We ran LAK on F_O in the Ru(0001)/a-Al2O3/Ru(0001) stack (at interface 1, 2.4 Å away from the last atomic plane of the electrode, bonded to 2×Al and 1×Ru, 10.5×10¹³ cm⁻²) (remark: one site in one model) and found that its number of Bader electrons that the electrode gains from the defect is 0.53 and its Bader charge of the F atom is -0.95 e.
We ran r2SCAN meta-GGA on a vacancy on an O site in a stack of m-ZrO2(010) with TiN(001) electrodes on both sides (at interface 2, 2.0 Å away from the last atomic plane of the electrode, bonded to 1×Ti and 2×Zr, 9.2×10¹³ cm⁻²) (remark: one site in one model) and found that its number of Bader electrons that the electrode gains from the defect is 0.53 and its shortest distance across the vacancy, Ti-Zr is 3.17 Å.
We ran GGA-PBEsol on H_O in a stack of (001)-oriented m-HfO2 between (111)-oriented TiN electrodes (at interface 1, 2.0 Å away from the last atomic plane of the electrode, bonded to 2×Hf and 1×Ti, 6.3×10¹³ cm⁻²) (remark: one site in one model) and found that its number of Bader electrons that the electrode gains from the defect is 0.13 and its Bader charge of the H atom is -0.68 e.
When F on O's site in a stack of orthorhombic Hf0.5Zr0.5O2 between TiN(111) electrodes (1.4 Å from the electrode's outer plane at interface 2, at a site bonded to 2 Hf + 3 Ti, 6.3×10¹³ per cm²) is calculated with r2SCAN meta-GGA (remark: one site in one model; the defect moves or rebonds away from this site), the number of Bader electrons that the electrode gains from the defect is 0.32, the length of the F atom's shortest bond, to Ti is 2.16 Å and the Bader charge of the F atom is -0.86 e.
When H on O's site in a stack of orthorhombic Hf0.5Zr0.5O2 between W(001) electrodes with 6.0 more O per nm² (at interface 1, 1.2 Å away from the last atomic plane of the electrode, bonded to 1×W and 2×Zr, 7.5×10¹³ cm⁻²) is calculated with HSE06 hybrid DFT (remark: one site in one model; the defect moves or rebonds away from this site; includes another atom's leaving its site), the number of Bader electrons that the electrode gains from the defect is 0.49 and the Bader charge of the H atom is -0.51 e.
We ran LAK on an O vacancy in a stack of monoclinic HfO2(001) sandwiched between Ti3AlC(001) electrodes (at interface 1, 2.0 Å away from the last atomic plane of the electrode, bonded to 2×Hf and 1×Ti, 7.5×10¹³ cm⁻²) (remark: one site in one model) and found that its number of Bader electrons that the electrode gains from the defect is 0.19.
When N-substituted O site in an a-Al2O3 stack with TiN(001) electrodes on both sides and 5.2 more O per square nanometre (at interface 1, 1.9 Å away from the last atomic plane of the electrode, bonded to 2×Al and 1×Ti, 8.6×10¹³ cm⁻²) is calculated with LAK (remark: one site in one model), the number of Bader electrons that the electrode gains from the defect is -0.25 and the Bader charge of the N atom is -1.83 e.